Computed values

We ran r2SCAN+U on rhombohedral O₃VZr in R3c, No. 161 and found that its bulk elastic modulus is 174 GPa.